Simulation summary

Task: estimate the DFT (PBEsol) result for perovskite BaZrO3 with 2 interstitial H and 1 Ba vacancy in 8 formula units (lowest arrangement found, stress-free, space group Pmm2, pseudocubic axes a ≤ b ≤ c) (remark: not checked against measurements).
Answer: length of lattice vector a 4.151 Å, cell length b 4.172 Å, lattice parameter c 4.205 Å, volume per formula unit 72.83 Å³ and average bond angle at the anions bridging octahedra 167.3 degrees

Q: What does DFT (PBEsol) give for lanthanum- and scandium-doped Pca2_1 ZrO2 with the two dopants on 3.12% and 3.12% of the cation sites respectively and 1.56% of the O sites vacant for charge compensation (zero external stress, random alloy modelled by one Zr30LaScO63 SQS) (remark: not checked against measurements)?
A: The unit-cell dimension a is 5.263 Å, the b-axis length is 5.057 Å and the lattice constant c is 5.093 Å.

Q: What does r2SCAN meta-GGA give for the rock-salt phase of AlN containing 18.8 at.% Mg (cation basis) with a compensating N-site vacancy fraction of 6.25% (zero external stress, random alloy modelled by one Al39Mg9N45 SQS) (remark: not checked against measurements)?
A: The unit-cell dimension a is 4.111 Å.

Task: estimate the HSE06 hybrid DFT result for Cr-substituted wurtzite GaN (16.7% cation-site substitution) (zero external stress, random alloy modelled by one Ga40Cr8N48 SQS) (remark: not checked against measurements).
Answer: unit-cell dimension a 3.205 Å and lattice constant c 5.145 Å

Q: What does r2SCAN+rVV10 give for rock-salt MgO with 1 Ti for Mg and 2 Li for Mg in 16 formula units (lowest arrangement found, stress-free, space group I4/mmm, pseudocubic axes a ≤ b ≤ c) (remark: not checked against measurements)?
A: The length of lattice vector a is 4.157 Å, the cell length b is 4.194 Å, the lattice parameter c is 4.194 Å and the volume per formula unit is 18.28 Å³.

Task: estimate the r2SCAN+rVV10 result for the 180° domain wall on (11-20) in wurtzite Al0.667Mg0.167Hf0.167N (the armchair inversion boundary, one random arrangement of 240 sites).
Answer: a-axis lattice parameter (single domain) 3.235 Å and c-axis lattice parameter (single domain) 5.033 Å

Q: What does DFT (PBEsol) give for Mg-Ti co-doped h-BN-like Al0.67Sc0.33N (4.17% Mg, 4.17% Ti of cation sites), constrained to be planar (zero external stress, random alloy modelled by one Al28Sc16Ti2Mg2N48 SQS) (remark: not checked against measurements)?
A: The unit-cell dimension a is 3.453 Å and the lattice constant c is 4.276 Å.

Q: What does r2SCAN+rVV10 give for Pca2₁ ZrO2 with 6.25% Ca on cation sites, compensated by vacancies on 3.12% of O sites ((001) film, ε_xx = ε_yy = +2%, single SQS cell (Zr30Ca2O62)) (remark: not checked against measurements; the polar phase is strongly distorted)?
A: The unit-cell dimension a is 5.325 Å, the b-axis length is 5.193 Å and the lattice constant c is 5.075 Å.